First-principles data

Formula	Space group	Case	Theory	Remark	Result	observed
Mg3Nb2O8	Cmce	hydrogen in an interstitial position	HSE06	-	charge-state transition level (−1/+1) referenced to the VBM 4.60 eV; charge-state transition level (−1/+1) under the CBM 1.51 eV	-
Mn4B2S6O25	P-3	(10-11) surface, ending in O (out of MnO3) over half a plane of O, S, MnO2 (out of MnO3) and O, from the bulk band edges	r²SCAN+U	-	E_vac − E_CBM 2.6 eV	-
Ag5(PO4)Se	P4/nmm	(101) surface, ending in 2 O over O, from the bulk band edges	HSE06	-	E_vac − E_CBM 4.8 eV	-
baddeleyite-type hafnium(IV) oxide	-	tantalum-barium pair (Ta_Hf–Ba_Hf)	r2SCAN	the host may rearrange around Ba_Hf–Ta_Hf(+1); the host may rearrange around Ba_Hf(0)	binding energy of the complex (Ba_Hf⁰ + Ta_Hf⁺¹ -> (Ba_Hf–Ta_Hf)⁺¹, positive means attraction) 0.27 eV	-
Sr2PtGe	P21/m	(001) slab, Sr termination above Ge	r2SCAN	-	workfunction 1.9 eV	-
Ni5Ge3	C2/c	(131) slab, Ni10Ge6 termination above Ge	r2SCAN	-	surface energy σ 1.5 J/m²	-
gamma′-TiCo3	-	(111) slab, TiCo3 termination above TiCo3	r2SCAN	-	half the trace of the surface stress tensor (tensile positive) 2.1 N/m	-
KBaYSi2O7	P21/c	Mg on Y's site	HSE06	further charges may be stable	charge-state transition level (−1/0) referenced to the VBM 0.86 eV; charge-state transition level (−1/0) under the CBM 5.63 eV	-
Ca2HfO4	Pbam	(111) surface, ending in 2 O over CaO, from the bulk band edges	r2SCAN	-	E_vac − E_CBM 0.9 eV	-
Sr2CuAgAs2	P-6m2	(0001) slab, a half layer of Sr termination above AgAs	r2SCAN	The ionisation energy lies outside the usual range, so it may be wrong	workfunction 1.8 eV	-
BeAs2	C2/c	tellurium substitutional on arsenic, Wyckoff position 8f (0.24, 0.31, 0.25), at the chemical potential limit most favorable to the defect	r²SCAN with HSE06 band edges	-	E_form (EF at midgap) 1.07 eV	-
SiO2	P-1	(001) surface, ending in O over Si, from the bulk band edges	r2SCAN	-	E_vac − E_CBM 4.1 eV	SiO2 (amorphous): electron affinity 0.9 eV (298 K)
LuTa7O19	P-6c2	Lu and Ta on each other's sites, charge: 0	r2SCAN	-	formation energy of a close antisite pair 1.96 eV	-
ferroelectric LiTaO3	R3c	Ti on Li's site, in the growth that favours it most	r²SCAN with HSE06 band edges	-	energy of formation for net charge +3 with the electron chemical potential at the VBM -11.88 eV; energy of formation for net charge +2 with the electron chemical potential at the VBM -7.96 eV; energy of formation for net charge +1 with the electron chemical potential at the VBM -3.39 eV; energy of formation for net charge -1 with the electron chemical potential at the VBM 6.56 eV	-
La2AgP2O	C2/m	-	r²SCAN with HSE06 band edges	-	p-type Fermi-level pinning energy relative to the valence band maximum -0.48 eV; n-type doping limit (E_CBM − EF) -0.18 eV	-
LaMgFe2Al7	Pbam	(010) slab, Al termination above LaAl2	r2SCAN	-	surface energy σ 1.6 J/m²	-
Hf0.75Zr0.25SiO4	I41/amd	configurationally random alloy	HSE06	-	calculated band gap with SOC 6.68 eV	-
MgZnPtO4	Imma	(001) slab, Zn termination above 2 O, from the bulk band edges	HSE06	-	E_vac − E_VBM 5.6 eV	-
Sr2Bi2O2Se3	C2/m	nitrogen substitutional on oxygen, at the defect's most favorable μ limit	r²SCAN with HSE06 band edges	-	E_form (EF at midgap) 3.01 eV	-
geikielite (magnesium titanium trioxide)	-	hydrogen in an interstitial position	DD-RSH-CAM	-	charge-state transition level (0/+1) referenced to the VBM 4.97 eV; charge-state transition level (0/+1) under the CBM 1.81 eV; charge-state transition level (−1/0) referenced to the VBM 5.69 eV; charge-state transition level (−1/0) under the CBM 1.08 eV	-
Ag3SbSe4	Pmn21	antisite antimony on the silver sublattice	DD-RSH-CAM	further charges may be stable; From another starting structure this defect rearranged the whole cell, so a lower form exists, its energies are upper limits, and its levels may be wrong	charge-state transition level (+1/+2) referenced to the VBM 1.02 eV; charge-state transition level (+1/+2) under the CBM 0.06 eV; charge-state transition level (0/+1) referenced to the VBM 1.06 eV; charge-state transition level (0/+1) under the CBM 0.01 eV	-
Mg6HfS8	Fm-3m	(100) slab, Mg4S4 termination above Mg2HfS4, from the bulk band edges	r2SCAN	-	E_vac − E_CBM 3.0 eV	-
Ag2CdSnS4	I-42m	Sn vacancy, in the growth that favours it most	r²SCAN+rVV10 with HSE06 band edges	further charges may be stable	energy of formation for net charge -3 with the electron chemical potential at the VBM 7.03 eV; energy of formation for net charge -4 with the electron chemical potential at the VBM 9.03 eV	-
Ti5VC3	C2/m	(110) slab, Ti termination above Ti and 2 C	r2SCAN	-	vertical relaxation of surface titanium (negative towards the centre of the slab) -0.19 Å	-